Calculated properties

| formula | symmetry | system | functional | remark | surface energy γ [J m⁻²] |
|---|---|---|---|---|---|
| V8Pt | I4/mmm | (101) surface, 8.6 Å film | DFT-PBEsol | - | 2.96 |
| CaY4Rh5 | P4/mmm | (110) surface, 9.6 Å film | DFT-PBEsol | - | 1.40 |
| (110) GaMoTa₂ surface | P4/mmm, tetragonal | d_slab = 9.4 Å | hybrid DFT (HSE06) | doubtful: it includes the strain energy of another functional's geometry | 2.26 |
| Ga2Al3PAs4 | R3m | (11-20) surface, 6.0 Å film | DFT-PBEsol | - | 0.83 |
| (110) Hf₃MgPt₂ surface | Pmc2₁, orthorhombic | d_slab = 7.8 Å | DFT-PBEsol | - | 1.98 |
| (110) AlCo₂NiPt₂ surface | P4mm, tetragonal | d_slab = 7.6 Å | EAM (force field) | - | 2.12 |
| CaCuPtGe2 | I-4m2 | (100) surface, 6.3 Å film | rev-vdW-DF2 | doubtful: it includes the strain energy of another functional's geometry | 1.11 |
| (010) CoScSi₂Ti surface | C2/m, monoclinic | d_slab = 7.7 Å | r2SCAN+rVV10 | - | 2.55 |
| (001) Ca₂N₅W₂ surface | C2/m, monoclinic | d_slab = 22.8 Å | DFT (r2SCAN) | - | 0.80 |
| BaPd2InGe | P4/nmm | (100) surface, 4.5 Å film | hybrid DFT (HSE06) | doubtful: it includes the strain energy of another functional's geometry | 0.69 |
| (100) AsIn₂Sb surface | C2/m, monoclinic | d_slab = 13.5 Å | MS-PBEl | doubtful: it includes the strain energy of another functional's geometry | 0.57 |
| (010) Ge₄Ti₃Zr₂ surface | P2₁/c, monoclinic | d_slab = 10.3 Å | r2SCAN+D3(BJ)-ATM | doubtful: it includes the strain energy of another functional's geometry | 2.40 |
| Pt5Cu | C2/m | (100) surface, 11.6 Å film | hybrid DFT (HSE06) | doubtful: it includes the strain energy of another functional's geometry | 1.92 |
| (100) AsCu₂SbSr surface | P4/nmm, tetragonal | d_slab = 4.4 Å | HSEsol | doubtful: it includes the strain energy of another functional's geometry | 0.75 |
| Ti2NbRu6Al3 | P-3m1 | (10-10) surface, 3.7 Å film | DFT-PBEsol | - | 2.91 |
| Pd2Te3 | R-3c | (10-11) surface, 5.8 Å film | HISS | doubtful: it includes the strain energy of another functional's geometry | 0.43 |
| (110) CuHf₄Zn₃ surface | P4/mmm, tetragonal | d_slab = 4.6 Å | DFT (r2SCAN) | - | 1.91 |
| (110) Al₂MnV surface | F4̄3m, cubic | d_slab = 8.3 Å | r2SCAN+rVV10 | doubtful | 1.57 |
| YFe2BSi | I4mm | (100) surface, 3.7 Å film | DFT (r2SCAN) | - | 1.92 |
| (100) Ce₂MgNi₂ surface | P4/mbm, tetragonal | d_slab = 3.7 Å | PET-OMat-S (machine-learned potential) | - | 0.75 |
| Ag8Zn2Ga | C2/m | (110) surface, 7.8 Å film | SOGGA | doubtful: it includes the strain energy of another functional's geometry | 1.28 |
| (101) La₃N₆Ta₂ surface | I4/mmm, tetragonal | d_slab = 11.9 Å | BEEF-vdW | doubtful: it includes the strain energy of another functional's geometry | 1.22 |
| (100) Au₅Ta surface | C2/m, monoclinic | d_slab = 17.9 Å | DFT (r2SCAN) | - | 1.00 |
| MoPt3Cu2 | P4/mmm | (101) surface, 5.3 Å film | optB88-vdW | doubtful: it includes the strain energy of another functional's geometry | 2.12 |